Computed values

Compound, Case, Method, Remark, "log₁₀ k_ub (s⁻¹), upper bound at T = 300 °C and p(N2) = 100 Pa"
gas-phase reaction Al(Me-amd)(CH3)2 → Al(CH3)3 + CH3NCNCH3, "Me-amd: N,N'-dimethylacetamidinate", transition-state theory on ωB97M-V//PBE0-D3(BJ) with Lindemann falloff, "this method missed its lab check on main-group rates; the saddle lies below the separated products; a bond opens before this saddle, over an unknown barrier", -9.5
the gas-phase reaction IrF6 → IrF5 + F, -, a collision-limit estimate on PBE0-D3(BJ) with Lindemann falloff, not checked against measurements, -9.2
gas-phase reaction CH3CH(CH3)NCH2 → CH3CHNCH2 + CH3, -, a collision-limit estimate on ωB97M(2)//PBE0-D3(BJ) with Lindemann falloff, not checked against measurements, -10.3
gas-phase reaction SiF3CH3 → SiF3CH2 + H, -, a collision-limit estimate on ωB97M(2)//PBE0-D3(BJ) with Lindemann falloff, not checked against measurements, -22.0
the gas-phase reaction Zn(C2H5)I → ZnI + C2H5, -, a collision-limit estimate on ωB97M(2)//PBE0-D3(BJ) with Lindemann falloff, not checked against measurements, -7.8
gas-phase reaction BHCl2 → BCl2 + H, -, a collision-limit estimate on ωB97M(2)//PBE0-D3(BJ) with Lindemann falloff, not checked against measurements, -27.4
gas-phase reaction CH3NNH → CH3 + NHN, -, a collision-limit estimate on ωB97M-V//PBE0-D3(BJ) with Lindemann falloff, not checked against measurements, -5.7
gas-phase reaction AlBr2I → AlBrI + Br, -, a collision-limit estimate on PBE0-D3(BJ) with Lindemann falloff, not checked against measurements, -21.9
gas-phase reaction Al(CH3)2Cl → Al(CH3)Cl + CH3, -, a collision-limit estimate on r²SCAN-D4//PBE0-D3(BJ) with Lindemann falloff, not checked against measurements, -11.5
gas-phase reaction Al(C2H5)2(MeCp) → Al(C2H5)(MeCp) + C2H5, -, a collision-limit estimate on ωB97M(2)//PBE0-D3(BJ) with Lindemann falloff, not checked against measurements, -7.4
gas-phase reaction Nb(CH3)3Cl2 → Nb(CH3)2Cl2 + CH3, -, a collision-limit estimate on ωB97M-V//PBE0-D3(BJ) with Lindemann falloff, not checked against measurements, 2.0
gas-phase reaction WOI3 → WI3 + O, -, a collision-limit estimate on PBE0-D3(BJ) with Lindemann falloff, not checked against measurements, -43.6
gas-phase reaction MoOCl4 → MoCl4 + O, -, a collision-limit estimate on PBE0-D3(BJ) with Lindemann falloff, not checked against measurements, -21.8
gas-phase reaction SiCl3N(C(CH3)(NCH3))(CH3) → SiCl3NC(CH3)(NCH3) + CH3, -, a collision-limit estimate on ωB97M(2)//PBE0-D3(BJ) with Lindemann falloff, not checked against measurements, -13.8
gas-phase reaction AlH2(N(CH3)2) → AlH2 + N(CH3)2, -, a collision-limit estimate on PBE0-D3(BJ) with Lindemann falloff, not checked against measurements, -15.3
gas-phase reaction SiI3OCH(CH3)2 → SiI2OCH(CH3)2 + I, -, a collision-limit estimate on ωB97M(2)//PBE0-D3(BJ) with Lindemann falloff, not checked against measurements, -9.5
gas-phase reaction Co(tmeda)Cl2 → CoCl2 + tmeda, tmeda: tetramethylethylenediamine, a collision-limit estimate on CCSD(T)//PBE0-D3(BJ) with Lindemann falloff, not checked against measurements, -3.5
gas-phase reaction Al(N(CH3)2)2(dmap) → Al(N(CH3)2)(dmap) + N(CH3)2, dmap: 1-dimethylamino-2-propoxide, a collision-limit estimate on ωB97M-V//PBE0-D3(BJ) with Lindemann falloff, not checked against measurements, -17.1
the gas-phase reaction Al(acac)I2 → Al(CH3)I2 + CH3C(O)CHCO, acac: acetylacetonate, transition-state theory on r²SCAN-D4//PBE0-D3(BJ) with Lindemann falloff, "the same calculation in ωB97M-V missed its lab check on main-group rates; the saddle lies below the separated products; a bond opens before this saddle, over an unknown barrier", -10.8
gas-phase reaction BH2N(CH3)2 → BH2NCH3 + CH3, -, a collision-limit estimate on ωB97M(2)//PBE0-D3(BJ) with Lindemann falloff, not checked against measurements, -14.7
gas-phase reaction Al(CH3CH(CH2)CH3)2I → Al(CH3CH(CH2)CH3)I + CH3CH(CH2)CH3, -, a collision-limit estimate on r²SCAN-D4//PBE0-D3(BJ) with Lindemann falloff, not checked against measurements, -5.9
gas-phase reaction Al(EtCp)Cl2 → Al(CH3)Cl2 + cyclo[C(CH2)CHCHCHCH], -, transition-state theory on PBE0-D3(BJ) with Lindemann falloff, "the same calculation in ωB97M-V missed its lab check on main-group rates; a bond opens before this saddle, over an unknown barrier", -5.9
the gas-phase reaction RuOF3 → RuOF2 + F, -, a collision-limit estimate on r²SCAN-D4//PBE0-D3(BJ) with Lindemann falloff, not checked against measurements; a ground state's spin is unsure, -15.1
gas-phase reaction Al(iPr-amd)(CH3)2 → Al(iPr-amd)(CH3) + CH3, "iPr-amd: N,N'-diisopropylacetamidinate", a collision-limit estimate on ωB97M(2)//PBE0-D3(BJ) with Lindemann falloff, not checked against measurements, -15.1
gas-phase reaction Ru(cymene)(tmm) → Ru(cymene) + tmm, "cymene: p-cymene, tmm: trimethylenemethane", a collision-limit estimate on ωB97M-V//PBE0-D3(BJ) with Lindemann falloff, "not checked against measurements; unsure, as CCSD(T) disagrees; a species has a lower, rearranged form", -22.9
the gas-phase reaction RuF3 → RuF2 + F, -, a collision-limit estimate on PBE0-D3(BJ) with Lindemann falloff, not checked against measurements; spin-orbit coupling is treated only roughly, -15.2
gas-phase reaction RuO2 → RuO + O, -, a collision-limit estimate on r²SCAN-D4//PBE0-D3(BJ) with Lindemann falloff, not checked against measurements; the program warned about an electronic state; spin-orbit coupling is treated only roughly; the products need a change of spin, -37.1
gas-phase reaction WOI4 → WOI3 + I, -, a collision-limit estimate on ωB97M(2)//PBE0-D3(BJ) with Lindemann falloff, not checked against measurements, 3.1
gas-phase reaction Al(EtCp)Cl2 → Al(EtCp)Cl + Cl, -, a collision-limit estimate on CCSD(T)//PBE0-D3(BJ) with Lindemann falloff, not checked against measurements, -25.7
gas-phase reaction Si2H6 → 2 SiH3, -, a collision-limit estimate on r²SCAN-D4//PBE0-D3(BJ) with Lindemann falloff, not checked against measurements, -9.6
the gas-phase reaction AlClF2 → AlClF + F, -, a collision-limit estimate on CCSD(T)//PBE0-D3(BJ) with Lindemann falloff, not checked against measurements, -44.5
gas-phase reaction Zr(N(CH3)2)3Cp → Zr(N(CH3)2)2Cp + N(CH3)2, -, a collision-limit estimate on PBE0-D3(BJ) with Lindemann falloff, not checked against measurements, -10.2